With r2SCAN, we obtain for ScGaAlN3 [#156] ((0001) plane strained biaxially by +0.75%) a strain along the (0001) plane normal of -0.257 %.
Calculations on ordered In0.25Al0.75N [#160] ((0001) plane strained biaxially by +2.4%) with PBEsol yield a strain along the (0001) plane normal of -1.043 %.
With r2SCAN, we obtain for Zn3MoO6 [#146] ((0001) plane strained biaxially by -2%) a strain along the (0001) plane normal of 1.239 %.
Calculations on Al2NP [#160] ((0001) plane strained biaxially by -4.5%) with r2SCAN yield a strain along the (0001) plane normal of 2.090 %.